According to r²SCAN, a film, in (010) orientation, of IrTi (approximately 8 Å in thickness, {110}-oriented in the parent tetragonal frame, cobalt in place of the outermost iridium) has a density of states within about 0.2 eV of the Fermi level of 0.963 states/eV per atom.
According to DFT-LDA, YB6 (Pm-3m) has a density of states within about 0.2 eV of the Fermi level of 0.123 states/eV per atom.
According to mBEEF, SnV2(100) (I4/mmm) (t_film = 8.1 Å) has a density of states within about 0.2 eV of the Fermi level of 0.865 states/eV per atom.
At the DFT-LDA level, Ti4NiGaN2 (P-6m2) shows a density of states within about 0.2 eV of the Fermi level of 0.730 states/eV per atom.
According to vdW-DF2, HfNiSi3 (Cmmm) has a density of states within about 0.2 eV of the Fermi level of 0.200 states/eV per atom.
According to GGA-PBEsol, the (110) surface of Pt5Al (P4/mmm) (9.8 Å film) has a density of states within about 0.2 eV of the Fermi level of 1.066 states/eV per atom.
At the r²SCAN level, a film, in (10-10) orientation, of Al5CuY3 (slab thickness of about 12 Å, indexed in the ordered cell, Y atoms nearest the surface replaced with La) shows a density of states within about 0.2 eV of the Fermi level of 0.527 states/eV per atom.
At the r²SCAN level, CrVTaC2(11-20) (R3m) (t_film = 8.9 Å) shows a density of states within about 0.2 eV of the Fermi level of 0.536 states/eV per atom, a spin polarisation near the Fermi level of 17.45 % and a largest spin moment on one atom of 2.202 μB.
According to GGA-PBEsol, the (010) surface of Ag2Cu3In (Cm) (7.6 Å film) (remark: doubtful) has a density of states within about 0.2 eV of the Fermi level of 0.381 states/eV per atom.
According to HSE, PbCuHo (P6_3mc) has a density of states within about 0.2 eV of the Fermi level of 1.499 states/eV per atom, a spin polarisation near the Fermi level of -79.90 % and a largest spin moment on one atom of 3.498 μB.
According to HSE, ScZrRh2 (Fm-3m) has a density of states within about 0.2 eV of the Fermi level of 0.643 states/eV per atom and a mean Fermi velocity of 5.020 10⁵ m/s.
At the GGA-PBEsol level, the (100) surface of FeRhPd (P4/nmm) (5.4 Å film) shows a density of states within about 0.2 eV of the Fermi level of 1.193 states/eV per atom, a spin polarisation near the Fermi level of -10.55 % and a largest spin moment on one atom of 3.041 μB.
At the SOGGA level, the (10-11) surface of Sc4HfAl2 (R-3m) (4.1 Å film) shows a density of states within about 0.2 eV of the Fermi level of 1.927 states/eV per atom.
According to r²SCAN, Zn4CuAu2(0001) (R-3m) (t_film = 13.6 Å) has a density of states within about 0.2 eV of the Fermi level of 0.255 states/eV per atom.
According to HSE, Ga4Ca(100) (I4/mmm) (t_film = 10.8 Å) (remark: doubtful) has a density of states within about 0.2 eV of the Fermi level of 0.301 states/eV per atom.
At the GGA-PBEsol level, CoMo4Nb5(110) (P4/mmm) (t_film = 4.5 Å) (remark: doubtful) shows a density of states within about 0.2 eV of the Fermi level of 1.377 states/eV per atom.